r²SCAN+rVV10 predicts that CsCl-type PrCd (100) deposited on anti-bixbyite Mg$_{3}$P$_{2}$ (100) has a shortest distance across of 2.83 Å and an interface dipole of -1.13 eV.
r²SCAN+rVV10 predicts that bcc Ta (110) deposited on wurtzite-derived Mg$_{2}$PN$_{3}$ (100) has a shortest distance across of 2.19 Å and an interface dipole of 3.19 eV.
r²SCAN+rVV10 predicts that hexagonal Ti$_{3}$Se$_{4}$ (10-10) deposited on tetragonal InGaAs$_{2}$ (100) [zincblende (110)] has a shortest distance across of 2.38 Å and an interface dipole of -0.99 eV.
r²SCAN+rVV10 predicts that NaTl-type LiGa (100) deposited on half-Heusler YPtSb (100) has a shortest distance across of 2.49 Å and an interface dipole of -0.23 eV.